Relaxed structures from a DFT study of C on Si's site at the threading edge (a-type) dislocation in SiC (P63mc)

They can include metastable forms and reference structures, such as a clean host or a free molecule. Learned potentials proposed many of the starting structures, and made any amorphous part.

The defect in the perfect supercell (C241Si239, charge -1, net moment 0.9 μB), relaxed in r2SCAN:
480
Lattice="15.3883 -15.992 0 15.3883 15.992 0 0 0 10.0766" pbc="T T T"
Si 13.887 -13.369 0.002
Si 16.888 -13.369 0.002
Si 3.02 -0.012 0.002
Si 27.755 -0.011 0.002
Si 13.867 13.382 0.002
Si 16.909 13.382 0.002
C 0.001 0.001 1.68
C 13.851 -13.329 1.883
C 16.926 -13.329 1.883
C 12.315 -10.668 1.885
C 15.389 -10.665 1.888
C 18.463 -10.668 1.885
C 7.694 -7.996 1.886
C 10.773 -8 1.886
C 13.85 -7.999 1.887
C 16.927 -7.999 1.887
C 20.004 -8 1.886
C 6.154 -5.329 1.886
C 9.233 -5.332 1.886
C 12.311 -5.332 1.886
C 15.389 -5.332 1.886
C 18.467 -5.332 1.886
C 21.545 -5.332 1.886
C 24.624 -5.329 1.886
C 4.614 -2.664 1.888
C 7.692 -2.665 1.886
C 10.77 -2.666 1.886
C 13.849 -2.666 1.886
C 16.928 -2.666 1.886
C 20.006 -2.666 1.886
C 23.085 -2.665 1.887
C 26.163 -2.664 1.888
C 3.076 0 1.883
C 6.148 0 1.885
C 9.229 0.001 1.886
C 12.309 0 1.886
C 15.389 0 1.886
C 18.469 0.001 1.886
C 21.549 0.001 1.886
C 24.629 0.001 1.885
C 27.702 0 1.883
C 4.612 2.663 1.885
C 7.691 2.665 1.886
C 10.77 2.666 1.886
C 13.849 2.666 1.886
C 16.928 2.666 1.886
C 20.007 2.666 1.886
C 23.085 2.665 1.886
C 26.164 2.663 1.885
C 6.154 5.329 1.886
C 9.233 5.332 1.886
C 12.311 5.333 1.886
C 15.389 5.333 1.886
C 18.467 5.333 1.886
C 21.545 5.332 1.886
C 24.624 5.329 1.886
C 7.694 7.996 1.886
C 10.774 7.999 1.886
C 13.85 8 1.886
C 16.926 8 1.886
C 20.003 7.999 1.886
C 12.315 10.668 1.885
C 15.389 10.667 1.885
C 18.463 10.668 1.885
C 13.85 13.329 1.883
C 16.926 13.329 1.883
Si 15.388 -14.236 2.465
Si 13.852 -11.557 2.518
Si 16.924 -11.557 2.518
Si 9.233 -8.887 2.517
Si 12.312 -8.89 2.517
Si 15.388 -8.889 2.519
Si 18.465 -8.891 2.517
Si 21.544 -8.887 2.517
Si 7.693 -6.218 2.517
Si 10.772 -6.222 2.517
Si 13.849 -6.221 2.517
Si 16.928 -6.222 2.517
Si 20.006 -6.222 2.517
Si 23.084 -6.219 2.517
Si 6.152 -3.553 2.518
Si 9.231 -3.555 2.518
Si 12.31 -3.555 2.518
Si 15.388 -3.555 2.518
Si 18.467 -3.555 2.518
Si 21.546 -3.554 2.518
Si 24.625 -3.553 2.519
Si 1.521 -0.878 2.465
Si 4.609 -0.887 2.518
Si 7.689 -0.887 2.516
Si 10.769 -0.888 2.517
Si 13.849 -0.888 2.517
Si 16.928 -0.888 2.517
Si 20.008 -0.888 2.517
Si 23.089 -0.887 2.517
Si 26.168 -0.887 2.518
Si 29.256 -0.877 2.466
Si 3.073 1.774 2.515
Si 6.151 1.776 2.517
Si 9.23 1.777 2.517
Si 12.309 1.777 2.517
Si 15.388 1.777 2.517
Si 18.467 1.777 2.517
Si 21.547 1.777 2.517
Si 24.625 1.776 2.517
Si 27.703 1.774 2.515
Si 4.614 4.439 2.517
Si 7.693 4.442 2.517
Si 10.772 4.444 2.517
Si 13.85 4.444 2.517
Si 16.927 4.444 2.517
Si 20.006 4.444 2.517
Si 23.084 4.443 2.517
Si 26.163 4.44 2.517
Si 9.234 7.109 2.517
Si 12.312 7.11 2.517
Si 15.388 7.11 2.517
Si 18.465 7.11 2.517
Si 21.542 7.109 2.517
Si 10.776 9.777 2.517
Si 13.851 9.778 2.517
Si 16.926 9.778 2.517
Si 20.001 9.777 2.516
Si 12.315 12.444 2.519
Si 15.389 12.444 2.515
Si 18.462 12.444 2.519
C 15.388 -14.234 4.375
C 13.851 -11.559 4.414
C 16.925 -11.559 4.414
C 9.232 -8.887 4.412
C 12.311 -8.891 4.412
C 15.388 -8.89 4.413
C 18.465 -8.891 4.412
C 21.544 -8.887 4.412
C 7.692 -6.219 4.412
C 10.771 -6.222 4.412
C 13.849 -6.222 4.412
C 16.927 -6.222 4.412
C 20.005 -6.222 4.412
C 23.084 -6.22 4.412
C 6.151 -3.553 4.413
C 9.231 -3.555 4.412
C 12.309 -3.556 4.412
C 15.388 -3.556 4.412
C 18.467 -3.556 4.412
C 21.546 -3.555 4.412
C 24.625 -3.553 4.413
C 1.524 -0.881 4.375
C 4.608 -0.887 4.414
C 7.688 -0.888 4.412
C 10.769 -0.889 4.412
C 13.848 -0.889 4.412
C 16.928 -0.889 4.412
C 20.007 -0.889 4.412
C 23.087 -0.888 4.412
C 26.168 -0.887 4.414
C 29.252 -0.88 4.376
C 3.076 1.775 4.409
C 6.153 1.776 4.411
C 9.231 1.776 4.412
C 12.31 1.776 4.412
C 15.388 1.776 4.412
C 18.467 1.776 4.412
C 21.545 1.776 4.412
C 24.623 1.776 4.411
C 27.7 1.775 4.409
C 4.615 4.439 4.411
C 7.694 4.442 4.412
C 10.771 4.442 4.411
C 13.849 4.443 4.412
C 16.927 4.443 4.411
C 20.005 4.442 4.412
C 23.082 4.442 4.411
C 26.161 4.44 4.411
C 9.234 7.108 4.412
C 12.312 7.108 4.412
C 15.388 7.108 4.412
C 18.465 7.108 4.412
C 21.542 7.108 4.412
C 10.775 9.776 4.412
C 13.85 9.775 4.411
C 16.926 9.775 4.411
C 20.001 9.776 4.412
C 12.317 12.443 4.415
C 15.388 12.44 4.409
C 18.459 12.443 4.415
Si 13.857 -13.34 5.032
Si 16.919 -13.341 5.032
Si 12.313 -10.669 5.037
Si 15.388 -10.67 5.038
Si 18.463 -10.669 5.037
Si 7.693 -7.996 5.036
Si 10.773 -8 5.036
Si 13.849 -8 5.037
Si 16.927 -8 5.037
Si 20.003 -8 5.037
Si 6.152 -5.33 5.036
Si 9.232 -5.333 5.036
Si 12.31 -5.334 5.036
Si 15.388 -5.334 5.036
Si 18.466 -5.334 5.036
Si 21.545 -5.333 5.036
Si 24.623 -5.33 5.037
Si 4.611 -2.663 5.038
Si 7.691 -2.665 5.036
Si 10.77 -2.666 5.036
Si 13.849 -2.666 5.036
Si 16.928 -2.666 5.036
Si 20.007 -2.666 5.036
Si 23.085 -2.665 5.037
Si 26.166 -2.662 5.038
Si 0 -0.001 5.015
Si 3.062 -0.001 5.031
Si 6.148 -0.001 5.037
Si 9.228 -0.001 5.036
Si 12.309 -0.001 5.036
Si 15.388 -0.001 5.036
Si 18.468 -0.001 5.036
Si 21.547 -0.001 5.036
Si 24.628 0 5.037
Si 27.714 -0.001 5.032
Si 4.613 2.663 5.035
Si 7.691 2.665 5.036
Si 10.771 2.666 5.036
Si 13.849 2.666 5.036
Si 16.928 2.666 5.036
Si 20.006 2.666 5.036
Si 23.085 2.665 5.036
Si 26.163 2.663 5.035
Si 6.153 5.327 5.036
Si 9.233 5.331 5.036
Si 12.31 5.331 5.036
Si 15.388 5.332 5.036
Si 18.466 5.331 5.036
Si 21.544 5.331 5.036
Si 24.622 5.327 5.036
Si 7.695 7.996 5.036
Si 10.773 7.999 5.037
Si 13.851 7.999 5.036
Si 16.926 7.999 5.036
Si 20.003 7.999 5.036
Si 12.315 10.666 5.037
Si 15.388 10.664 5.035
Si 18.462 10.666 5.037
Si 13.858 13.34 5.032
Si 16.919 13.34 5.031
C 13.859 -13.345 6.93
C 16.919 -13.346 6.93
C 12.315 -10.67 6.926
C 15.388 -10.666 6.925
C 18.462 -10.671 6.926
C 7.695 -7.997 6.924
C 10.774 -8.001 6.925
C 13.85 -8 6.925
C 16.928 -8 6.925
C 20.004 -8.001 6.925
C 6.153 -5.33 6.925
C 9.232 -5.332 6.925
C 12.31 -5.333 6.925
C 15.389 -5.333 6.925
C 18.467 -5.333 6.925
C 21.545 -5.332 6.925
C 24.624 -5.33 6.925
C 4.614 -2.664 6.925
C 7.692 -2.665 6.925
C 10.771 -2.666 6.925
C 13.85 -2.666 6.925
C 16.929 -2.667 6.925
C 20.007 -2.666 6.925
C 23.086 -2.665 6.925
C 26.165 -2.664 6.925
C 0 0 6.893
C 3.058 0.001 6.93
C 6.146 0.001 6.926
C 9.228 0 6.925
C 12.309 0 6.925
C 15.388 0 6.925
C 18.468 0 6.925
C 21.549 0 6.925
C 24.631 0.001 6.927
C 27.72 0.001 6.93
C 4.612 2.662 6.922
C 7.691 2.664 6.924
C 10.771 2.666 6.924
C 13.85 2.666 6.924
C 16.928 2.666 6.924
C 20.007 2.666 6.924
C 23.087 2.665 6.924
C 26.166 2.662 6.922
C 6.153 5.328 6.924
C 9.233 5.331 6.925
C 12.311 5.332 6.924
C 15.388 5.333 6.925
C 18.466 5.333 6.924
C 21.544 5.332 6.925
C 24.624 5.328 6.924
C 7.695 7.995 6.925
C 10.775 7.999 6.925
C 13.851 8 6.924
C 16.927 7.999 6.924
C 20.003 7.999 6.925
C 12.316 10.669 6.926
C 15.389 10.668 6.922
C 18.46 10.669 6.926
C 13.862 13.343 6.93
C 16.917 13.343 6.93
Si 12.321 -12.454 7.552
Si 18.456 -12.454 7.552
Si 15.389 -12.445 7.554
Si 10.776 -9.779 7.556
Si 13.852 -9.777 7.556
Si 16.925 -9.777 7.556
Si 20.001 -9.779 7.555
Si 9.234 -7.112 7.554
Si 12.312 -7.112 7.554
Si 15.389 -7.112 7.555
Si 18.466 -7.111 7.554
Si 21.543 -7.112 7.555
Si 4.614 -4.438 7.556
Si 7.692 -4.441 7.556
Si 10.771 -4.443 7.556
Si 13.849 -4.443 7.556
Si 16.928 -4.443 7.556
Si 20.006 -4.443 7.556
Si 23.085 -4.441 7.556
Si 26.163 -4.438 7.556
Si 3.074 -1.776 7.554
Si 6.151 -1.778 7.555
Si 9.23 -1.778 7.554
Si 12.309 -1.778 7.554
Si 15.389 -1.778 7.554
Si 18.468 -1.778 7.554
Si 21.547 -1.778 7.554
Si 24.626 -1.778 7.555
Si 27.704 -1.775 7.554
Si 1.502 0.868 7.582
Si 4.598 0.887 7.554
Si 7.686 0.889 7.555
Si 10.767 0.889 7.556
Si 13.848 0.89 7.555
Si 16.928 0.89 7.555
Si 20.009 0.89 7.555
Si 23.091 0.889 7.556
Si 26.179 0.888 7.553
Si 29.276 0.868 7.582
Si 6.149 3.55 7.552
Si 24.628 3.55 7.553
Si 9.23 3.553 7.554
Si 12.31 3.555 7.554
Si 15.389 3.555 7.554
Si 18.468 3.555 7.554
Si 21.547 3.553 7.554
Si 7.692 6.219 7.555
Si 10.773 6.223 7.555
Si 13.849 6.224 7.555
Si 16.927 6.224 7.555
Si 20.004 6.223 7.556
Si 23.085 6.219 7.555
Si 9.234 8.885 7.554
Si 12.314 8.891 7.555
Si 15.389 8.891 7.553
Si 18.463 8.891 7.554
Si 21.543 8.885 7.554
Si 13.858 11.567 7.553
Si 16.919 11.567 7.554
Si 15.389 14.257 7.581
C 12.336 -12.473 9.447
C 18.439 -12.473 9.447
C 15.388 -12.437 9.449
C 9.235 -7.112 9.45
C 12.311 -7.11 9.45
C 18.465 -7.11 9.45
C 3.078 -1.777 9.449
C 9.229 -1.776 9.45
C 12.309 -1.776 9.45
C 15.388 -1.777 9.45
C 18.467 -1.776 9.45
C 21.546 -1.776 9.45
C 27.698 -1.777 9.45
C 4.572 0.884 9.448
C 26.204 0.884 9.448
C 6.144 3.548 9.449
C 24.631 3.548 9.449
C 9.228 3.554 9.45
C 12.308 3.556 9.45
C 15.388 3.557 9.45
C 18.467 3.556 9.45
C 21.548 3.555 9.45
C 9.232 8.886 9.45
C 12.316 8.9 9.45
C 15.388 8.898 9.449
C 18.459 8.9 9.45
C 21.543 8.886 9.45
C 13.867 11.591 9.448
C 16.909 11.591 9.448
C 10.781 -9.786 9.451
C 13.851 -9.777 9.45
C 16.925 -9.777 9.451
C 19.995 -9.786 9.45
C 15.388 -7.11 9.45
C 21.54 -7.112 9.45
C 4.614 -4.438 9.45
C 7.692 -4.442 9.451
C 10.771 -4.443 9.45
C 13.849 -4.443 9.45
C 16.927 -4.443 9.45
C 20.005 -4.443 9.45
C 23.084 -4.442 9.451
C 26.162 -4.438 9.451
C 6.15 -1.777 9.45
C 24.625 -1.776 9.45
C 1.363 0.788 9.513
C 29.412 0.788 9.513
C 7.677 0.888 9.45
C 10.765 0.889 9.45
C 13.847 0.89 9.45
C 16.928 0.89 9.45
C 20.011 0.889 9.45
C 23.099 0.888 9.45
C 7.69 6.217 9.45
C 10.772 6.224 9.45
C 13.849 6.225 9.45
C 16.927 6.225 9.45
C 20.004 6.225 9.45
C 23.086 6.217 9.45
C 15.388 14.418 9.512
Si 12.324 -10.681 10.073
Si 15.388 -10.666 10.075
Si 18.453 -10.681 10.073
Si 7.694 -7.997 10.074
Si 10.775 -8.004 10.073
Si 13.849 -8 10.074
Si 16.927 -8 10.074
Si 20 -8.004 10.073
Si 6.152 -5.329 10.074
Si 9.232 -5.333 10.074
Si 12.31 -5.333 10.074
Si 15.388 -5.333 10.074
Si 18.466 -5.333 10.074
Si 21.544 -5.333 10.074
Si 24.624 -5.329 10.074
Si 4.612 -2.663 10.075
Si 7.69 -2.664 10.074
Si 10.769 -2.665 10.074
Si 13.848 -2.666 10.074
Si 16.927 -2.666 10.074
Si 20.007 -2.665 10.074
Si 23.086 -2.664 10.074
Si 26.164 -2.663 10.075
C 0 0.001 10.073
Si 6.131 -0.002 10.073
Si 9.223 0.001 10.073
Si 12.307 0.001 10.073
Si 15.388 0.001 10.073
Si 18.47 0.001 10.074
Si 21.553 0.001 10.073
Si 24.646 -0.001 10.073
Si 4.601 2.657 10.072
Si 7.686 2.665 10.073
Si 10.768 2.667 10.073
Si 13.848 2.668 10.073
Si 16.928 2.668 10.073
Si 20.008 2.667 10.073
Si 23.09 2.665 10.073
Si 26.175 2.657 10.073
Si 6.15 5.325 10.073
Si 9.231 5.333 10.073
Si 12.31 5.335 10.073
Si 15.388 5.335 10.073
Si 18.466 5.335 10.073
Si 21.545 5.333 10.073
Si 24.626 5.326 10.073
Si 7.693 7.995 10.073
Si 10.775 8.004 10.073
Si 13.851 8.005 10.073
Si 16.925 8.005 10.073
Si 20.001 8.004 10.073
Si 12.321 10.684 10.073
Si 15.388 10.68 10.072
Si 18.455 10.683 10.073

The defect in the perfect supercell (C241Si239, charge +2), relaxed in r2SCAN:
480
Lattice="15.3883 -15.992 0 15.3883 15.992 0 0 0 10.0766" pbc="T T T"
Si 13.849 -13.324 0.001
Si 15.39 -10.667 -0.001
Si 18.464 -10.667 -0.001
Si 7.693 -7.992 -0.001
Si 10.772 -7.995 -0.001
Si 13.851 -7.999 -0.001
Si 16.927 -8 0
Si 20.003 -7.999 -0.001
Si 6.153 -5.324 -0.001
Si 9.231 -5.327 0
Si 12.311 -5.331 0
Si 15.388 -5.332 0
Si 18.466 -5.332 0
Si 21.544 -5.331 0
Si 24.623 -5.328 0
Si 4.612 -2.657 -0.001
Si 7.69 -2.661 0
Si 10.77 -2.664 0
Si 13.849 -2.665 0
Si 16.927 -2.666 0
Si 20.006 -2.665 0
Si 23.084 -2.664 0
Si 26.164 -2.661 0
Si 6.148 0.004 -0.001
Si 9.228 0.002 -0.001
Si 12.308 0.001 -0.001
Si 15.388 0 0
Si 18.467 0 0
Si 21.546 0.001 0
Si 24.626 0.002 -0.001
Si 27.706 0.004 0
Si 4.617 2.668 0.001
Si 10.77 2.667 -0.001
Si 13.849 2.667 -0.001
Si 16.927 2.667 -0.001
Si 20.006 2.667 -0.001
Si 23.084 2.667 -0.001
Si 26.162 2.667 -0.001
Si 12.311 5.333 -0.001
Si 15.388 5.333 -0.001
Si 18.466 5.333 -0.001
Si 21.544 5.333 -0.001
Si 24.622 5.333 -0.001
Si 7.694 7.997 -0.001
Si 10.773 8 -0.001
Si 13.85 8 -0.001
Si 20.004 8 -0.001
Si 12.313 10.668 -0.001
Si 13.854 13.335 0
Si 16.927 13.33 0.001
C 16.927 -13.348 1.848
C 0.018 0.01 1.848
C 3.06 0.01 1.848
C 13.85 -13.327 1.886
C 12.311 -10.663 1.886
C 15.392 -10.671 1.889
C 18.463 -10.671 1.889
C 7.692 -7.994 1.887
C 10.771 -7.997 1.887
C 13.851 -8.002 1.888
C 16.927 -8.002 1.888
C 20.003 -8.002 1.888
C 6.152 -5.326 1.887
C 9.231 -5.33 1.888
C 12.31 -5.333 1.888
C 15.388 -5.335 1.888
C 18.466 -5.335 1.888
C 21.544 -5.334 1.888
C 24.624 -5.33 1.888
C 4.611 -2.657 1.889
C 7.69 -2.663 1.888
C 10.769 -2.666 1.888
C 13.848 -2.668 1.888
C 16.927 -2.668 1.888
C 20.006 -2.668 1.888
C 23.085 -2.666 1.888
C 26.165 -2.663 1.888
C 6.146 0.002 1.889
C 9.227 0 1.888
C 12.308 -0.001 1.888
C 15.387 -0.002 1.888
C 18.467 -0.002 1.888
C 21.546 -0.001 1.888
C 24.627 0 1.888
C 27.708 0.002 1.889
C 4.616 2.665 1.885
C 7.693 2.665 1.886
C 10.771 2.665 1.887
C 13.849 2.664 1.887
C 16.927 2.664 1.887
C 20.005 2.664 1.887
C 23.084 2.665 1.887
C 26.161 2.665 1.887
C 6.155 5.329 1.886
C 9.234 5.331 1.887
C 12.311 5.331 1.887
C 15.388 5.331 1.887
C 18.466 5.331 1.887
C 21.544 5.331 1.887
C 24.621 5.331 1.887
C 7.695 7.996 1.887
C 10.774 7.998 1.887
C 13.85 7.997 1.887
C 16.927 7.997 1.887
C 20.004 7.997 1.887
C 12.314 10.666 1.888
C 15.389 10.663 1.886
C 18.465 10.664 1.886
C 13.856 13.335 1.889
C 16.927 13.328 1.886
Si 15.392 -14.216 2.503
Si 13.849 -11.551 2.519
Si 16.927 -11.572 2.514
Si 9.231 -8.882 2.519
Si 12.31 -8.885 2.519
Si 15.39 -8.891 2.521
Si 18.464 -8.891 2.521
Si 21.544 -8.885 2.519
Si 7.691 -6.215 2.52
Si 10.77 -6.218 2.52
Si 13.849 -6.222 2.52
Si 16.927 -6.223 2.52
Si 20.005 -6.222 2.52
Si 23.084 -6.218 2.52
Si 9.229 -3.551 2.52
Si 12.309 -3.554 2.52
Si 15.388 -3.556 2.52
Si 18.466 -3.556 2.52
Si 21.545 -3.554 2.52
Si 24.625 -3.551 2.52
Si 6.149 -3.546 2.52
Si 1.539 -0.881 2.503
Si 4.596 -0.875 2.514
Si 7.686 -0.885 2.521
Si 10.768 -0.887 2.52
Si 13.848 -0.889 2.52
Si 16.927 -0.889 2.52
Si 20.006 -0.889 2.52
Si 23.087 -0.887 2.52
Si 26.168 -0.885 2.521
Si 29.258 -0.875 2.514
Si 3.073 1.776 2.503
Si 6.154 1.78 2.518
Si 9.231 1.778 2.519
Si 12.309 1.777 2.519
Si 15.388 1.777 2.519
Si 18.466 1.777 2.519
Si 21.545 1.777 2.519
Si 24.623 1.778 2.519
Si 27.701 1.78 2.519
Si 4.617 4.441 2.519
Si 7.695 4.444 2.519
Si 10.772 4.444 2.519
Si 13.85 4.443 2.519
Si 16.927 4.443 2.519
Si 20.005 4.443 2.519
Si 23.082 4.444 2.519
Si 26.16 4.444 2.519
Si 9.235 7.11 2.519
Si 12.312 7.11 2.519
Si 15.389 7.109 2.519
Si 18.466 7.109 2.519
Si 21.543 7.11 2.519
Si 10.775 9.777 2.52
Si 13.851 9.776 2.519
Si 16.927 9.775 2.518
Si 20.003 9.776 2.519
Si 12.317 12.446 2.521
Si 15.39 12.442 2.519
Si 18.464 12.442 2.518
C 15.39 -14.216 4.399
C 13.848 -11.553 4.411
C 16.927 -11.585 4.426
C 9.231 -8.884 4.413
C 12.31 -8.887 4.413
C 15.39 -8.898 4.415
C 18.464 -8.898 4.415
C 21.545 -8.887 4.413
C 7.689 -6.215 4.413
C 10.769 -6.22 4.413
C 13.85 -6.226 4.414
C 16.927 -6.227 4.414
C 20.005 -6.226 4.414
C 23.085 -6.219 4.413
C 9.227 -3.552 4.414
C 12.308 -3.557 4.414
C 15.388 -3.559 4.414
C 18.467 -3.559 4.414
C 21.546 -3.557 4.414
C 24.628 -3.552 4.414
C 6.145 -3.545 4.415
C 1.539 -0.886 4.399
C 4.587 -0.871 4.427
C 7.682 -0.885 4.415
C 10.766 -0.889 4.414
C 13.847 -0.891 4.413
C 16.927 -0.892 4.413
C 20.007 -0.891 4.414
C 23.089 -0.889 4.414
C 26.173 -0.885 4.415
C 29.268 -0.871 4.427
C 3.076 1.776 4.398
C 6.153 1.779 4.411
C 9.231 1.777 4.412
C 12.309 1.775 4.413
C 15.388 1.775 4.413
C 18.466 1.775 4.413
C 21.545 1.775 4.413
C 24.624 1.777 4.413
C 27.701 1.779 4.411
C 4.618 4.439 4.411
C 7.695 4.442 4.412
C 10.772 4.442 4.412
C 13.85 4.441 4.413
C 16.927 4.441 4.413
C 20.005 4.441 4.413
C 23.082 4.442 4.413
C 26.16 4.442 4.412
C 9.235 7.109 4.413
C 12.312 7.108 4.412
C 15.389 7.108 4.412
C 18.466 7.108 4.412
C 21.542 7.108 4.413
C 10.777 9.777 4.413
C 13.852 9.775 4.412
C 16.927 9.774 4.412
C 20.003 9.775 4.412
C 12.321 12.447 4.415
C 15.391 12.44 4.411
C 18.463 12.44 4.41
Si 13.852 -13.33 5.032
Si 12.311 -10.665 5.037
Si 15.392 -10.681 5.038
Si 18.462 -10.681 5.038
Si 7.692 -7.995 5.038
Si 10.771 -7.998 5.038
Si 13.851 -8.007 5.038
Si 16.927 -8.008 5.039
Si 20.003 -8.007 5.038
Si 6.15 -5.325 5.038
Si 9.229 -5.33 5.038
Si 12.31 -5.336 5.038
Si 15.388 -5.338 5.039
Si 18.466 -5.338 5.039
Si 21.544 -5.336 5.038
Si 24.625 -5.331 5.038
Si 4.604 -2.654 5.038
Si 7.686 -2.663 5.039
Si 10.768 -2.668 5.038
Si 13.848 -2.67 5.038
Si 16.927 -2.671 5.038
Si 20.006 -2.67 5.039
Si 23.086 -2.668 5.039
Si 26.168 -2.663 5.039
Si 6.138 0.003 5.038
Si 9.225 -0.001 5.038
Si 12.307 -0.003 5.038
Si 15.387 -0.004 5.038
Si 18.467 -0.004 5.038
Si 21.547 -0.003 5.038
Si 24.63 -0.001 5.038
Si 27.716 0.003 5.039
Si 4.614 2.662 5.032
Si 7.692 2.664 5.037
Si 10.77 2.663 5.037
Si 13.849 2.662 5.038
Si 16.927 2.662 5.038
Si 20.006 2.662 5.038
Si 23.084 2.663 5.038
Si 26.162 2.664 5.037
Si 6.155 5.327 5.037
Si 9.234 5.33 5.037
Si 12.311 5.329 5.037
Si 15.388 5.329 5.037
Si 18.466 5.329 5.037
Si 21.543 5.329 5.037
Si 24.621 5.33 5.037
Si 7.695 7.994 5.038
Si 10.774 7.997 5.038
Si 13.851 7.996 5.037
Si 16.927 7.995 5.037
Si 20.004 7.996 5.037
Si 12.316 10.666 5.038
Si 15.39 10.662 5.037
Si 18.464 10.662 5.037
Si 13.862 13.337 5.038
Si 16.927 13.329 5.032
Si 16.927 -13.373 5.063
Si 0.038 0.021 5.064
Si 3.039 0.021 5.063
C 13.849 -13.326 6.919
C 12.313 -10.665 6.925
C 15.405 -10.702 6.925
C 18.449 -10.702 6.925
C 7.691 -7.991 6.926
C 10.771 -7.997 6.925
C 13.855 -8.011 6.926
C 16.927 -8.01 6.927
C 19.999 -8.011 6.926
C 6.146 -5.317 6.926
C 9.229 -5.328 6.926
C 12.311 -5.336 6.926
C 15.389 -5.337 6.926
C 18.466 -5.337 6.926
C 21.543 -5.336 6.926
C 24.625 -5.328 6.926
C 7.683 -2.659 6.927
C 10.767 -2.666 6.926
C 13.848 -2.668 6.926
C 16.927 -2.669 6.926
C 20.007 -2.668 6.926
C 23.087 -2.666 6.926
C 26.172 -2.659 6.927
C 4.59 -2.629 6.925
C 6.111 0.006 6.925
C 9.216 0.001 6.926
C 12.304 -0.001 6.926
C 15.387 -0.002 6.926
C 18.468 -0.002 6.926
C 21.55 -0.001 6.926
C 24.638 0.001 6.926
C 27.743 0.006 6.926
C 4.616 2.666 6.918
C 7.69 2.665 6.924
C 10.769 2.665 6.925
C 13.848 2.665 6.925
C 16.927 2.665 6.926
C 20.006 2.665 6.926
C 23.085 2.665 6.925
C 26.164 2.665 6.925
C 6.153 5.327 6.925
C 9.232 5.331 6.925
C 12.31 5.332 6.925
C 15.388 5.332 6.925
C 18.466 5.332 6.925
C 21.544 5.332 6.925
C 24.622 5.331 6.925
C 7.695 7.995 6.925
C 10.775 8.001 6.926
C 13.851 7.999 6.925
C 16.927 7.999 6.925
C 20.004 7.999 6.925
C 12.32 10.675 6.926
C 15.39 10.667 6.924
C 18.464 10.667 6.924
C 16.927 13.329 6.918
C 13.875 13.362 6.925
C 16.927 -13.524 6.986
C 0.173 0.101 6.987
C 2.905 0.101 6.987
C 1.539 0.884 7.545
Si 15.402 -12.496 7.562
Si 18.452 -12.496 7.562
Si 12.313 -12.442 7.556
Si 10.773 -9.775 7.557
Si 13.859 -9.795 7.558
Si 16.927 -9.793 7.558
Si 19.995 -9.795 7.558
Si 9.232 -7.107 7.558
Si 12.314 -7.117 7.558
Si 15.39 -7.118 7.558
Si 18.464 -7.118 7.558
Si 21.54 -7.117 7.558
Si 4.604 -4.424 7.558
Si 7.689 -4.438 7.558
Si 10.77 -4.445 7.558
Si 13.85 -4.448 7.558
Si 16.927 -4.448 7.558
Si 20.005 -4.448 7.558
Si 23.084 -4.445 7.558
Si 26.165 -4.438 7.558
Si 6.14 -1.769 7.558
Si 9.226 -1.778 7.558
Si 12.307 -1.78 7.558
Si 15.387 -1.781 7.558
Si 18.467 -1.781 7.558
Si 21.547 -1.78 7.558
Si 24.628 -1.778 7.558
Si 27.714 -1.769 7.558
Si 3.037 -1.738 7.562
Si 4.561 0.904 7.562
Si 7.671 0.889 7.558
Si 10.763 0.887 7.558
Si 13.846 0.886 7.558
Si 16.927 0.886 7.558
Si 20.008 0.886 7.558
Si 23.091 0.887 7.558
Si 26.183 0.889 7.558
Si 29.293 0.904 7.563
Si 6.152 3.55 7.556
Si 9.231 3.552 7.557
Si 12.309 3.552 7.557
Si 15.388 3.552 7.557
Si 18.466 3.552 7.557
Si 21.545 3.552 7.557
Si 24.623 3.552 7.557
Si 7.692 6.217 7.557
Si 10.772 6.22 7.557
Si 13.849 6.219 7.557
Si 16.927 6.219 7.557
Si 20.005 6.22 7.557
Si 23.082 6.22 7.557
Si 9.234 8.885 7.558
Si 12.315 8.891 7.557
Si 15.389 8.887 7.557
Si 18.466 8.887 7.557
Si 21.539 8.891 7.557
Si 13.862 11.568 7.558
Si 16.927 11.553 7.556
Si 15.429 14.253 7.562
C 1.539 0.888 9.242
C 12.312 -12.439 9.45
C 15.385 -12.442 9.448
C 18.47 -12.443 9.448
C 3.072 -1.777 9.448
C 4.615 0.895 9.448
C 29.239 0.894 9.448
C 6.154 3.553 9.449
C 16.927 11.554 9.449
C 15.394 14.215 9.448
C 10.773 -9.773 9.451
C 13.853 -9.779 9.451
C 16.927 -9.779 9.451
C 20.001 -9.779 9.451
C 9.233 -7.106 9.451
C 12.312 -7.111 9.451
C 15.389 -7.112 9.452
C 18.465 -7.112 9.452
C 21.542 -7.111 9.451
C 4.614 -4.435 9.451
C 7.692 -4.439 9.451
C 10.771 -4.443 9.451
C 13.85 -4.444 9.452
C 16.927 -4.445 9.452
C 20.005 -4.444 9.452
C 23.083 -4.443 9.452
C 26.162 -4.439 9.452
C 6.151 -1.773 9.451
C 9.23 -1.776 9.451
C 12.309 -1.778 9.451
C 15.388 -1.778 9.452
C 18.466 -1.778 9.452
C 21.545 -1.778 9.452
C 24.624 -1.776 9.452
C 27.704 -1.773 9.451
C 7.688 0.889 9.451
C 10.768 0.888 9.451
C 13.848 0.888 9.451
C 16.927 0.888 9.451
C 20.007 0.888 9.451
C 23.086 0.888 9.451
C 26.166 0.889 9.451
C 9.232 3.554 9.45
C 12.31 3.554 9.451
C 15.388 3.554 9.451
C 18.466 3.554 9.451
C 21.545 3.554 9.451
C 24.623 3.554 9.451
C 7.693 6.219 9.451
C 10.772 6.221 9.451
C 13.85 6.221 9.451
C 16.927 6.221 9.451
C 20.005 6.221 9.451
C 23.082 6.221 9.451
C 9.233 8.886 9.451
C 12.312 8.889 9.451
C 15.389 8.888 9.45
C 18.466 8.888 9.45
C 21.542 8.889 9.451
C 13.853 11.557 9.451
Si 16.927 -13.344 10.019
Si 0.017 0.013 10.02
Si 3.061 0.013 10.019
Si 12.312 -10.661 10.075
Si 7.692 2.667 10.075
Si 6.154 5.331 10.075
Si 9.233 5.333 10.075
Si 16.927 8 10.075
Si 15.389 10.667 10.075
Si 18.465 10.667 10.075
